Computed values

Crystal & Space group & System & measured & Functional & Remark & Result \\
\hline
Ca2OsH6 & Fm-3m & +2% biaxial strain in the (110) plane, other dimensions held & - & HSE06 hybrid DFT & - & calculated E$_{g}$ 3.97 eV \\
Al$_{4}$InN$_{6}$Sc & Cm & -1.5% biaxial strain in the (001) plane & - & CHGNet 0.3.0+D3(BJ) (machine-learned potential) & - & volume 11.5 A^3/atom \\
L12 NbRu$_{3}$ & - & at 2.5 GPa & - & DFT (PBEsol) & - & lowest Γ-point phonon frequency excluding acoustic modes (imaginary reported as negative) 146.2 1/cm \\
O$_{3}$PbSn & Amm2 & -3.6% biaxial strain in the (001) plane, other dimensions held & - & DFT (PBEsol) & - & directional harmonic mean hole mass ⟨1/m$_{h}$*⟩⁻¹ 0.695 mₑ; strain energy per atom 43.59 meV per atom; average in-plane stress (tensile positive) -14.91 GPa \\
AsIn$_{3}$P$_{2}$ & I$\bar{4}$m2 & - & - & HSE06 hybrid DFT & - & calculated E$_{g}$ 0.83 eV \\
Hf$_{2}$O$_{8}$TiZr & Amm2 & - & - & DFT (PBEsol) & - & volume 10.7 A^3/atom \\
KLaO$_{6}$Zr$_{2}$ & Amm2 & - & - & rVV10+U & doubtful & electron effective mass 0.73 mₑ \\
antiperovskite CCo$_{3}$Sn & - & -2.4% biaxial strain in the (001) plane & - & DFT (PBEsol) & - & calculated E$_{g}$ 0.00 eV \\
As$_{3}$In$_{4}$P & Pmm2 & +2.4% biaxial strain in the (001) plane & - & PET-OMat-S (machine-learned potential) & without LO-TO splitting & highest optical phonon frequency at Γ 280 1/cm \\
Mg$_{8}$S$_{4}$Se$_{3}$Te & P3m1 & +2.25% biaxial strain in the (0001) plane, other dimensions held & - & PET-OMat-S+D3(BJ) (machine-learned potential) & - & strain energy per atom 8.856 meV per atom; average in-plane stress (tensile positive) 2.421 GPa \\
AgCu$_{2}$Sn & Amm2 & -1.5% biaxial strain in the (100) plane & - & DFT (PBEsol) & - & near-Fermi-level density of states (DOS, window half-width ≈ 0.2 eV) 0.263 states/eV per atom; strain energy per atom 3.583 meV per atom \\
HgTe & F$\bar{4}$3m & on the lattice of CdTe & unstrained HgTe (F-43m): longitudinal speed of sound = 2.76 km/s (298 K), Debye temperature = 142.8 K (from elastic constants, limit T to 0 K) & PET-OMAD-S (machine-learned potential) & - & v$_{L}$ (polycrystal) 2.567 km/s; v$_{t}$ (polycrystal) 1.065 km/s; θ$_{D}$ from elastic constants 110.4 K \\
olivine-type lithium cobalt(II) phosphate & - & - & - & revPBE & doubtful: it includes the strain energy of another functional's geometry & formation energy -1.71 eV atom⁻¹ \\
Be$_{2}$Se$_{2}$Te$_{3}$Zn$_{3}$ & R3m & - & - & DFT (PBE) & doubtful & average ε$_{∞}$ 7.827; directionally averaged long-wavelength refractive index 2.798 \\
Ge$_{7}$Se$_{5}$SnTe$_{3}$ & Pm & +4.5% biaxial strain in the (001) plane & - & rev-vdW-DF2 & - & volume 27.5 A^3/atom \\
GaLu$_{2}$O$_{6}$Sc & P$\bar{6}$m2 & +3% shear strain between [11-20] and [1-100] & - & PET-OMAD-S (machine-learned potential) & - & strain energy per atom 1.266 meV per atom; shear stress σ$_{s}$ 1.127 GPa \\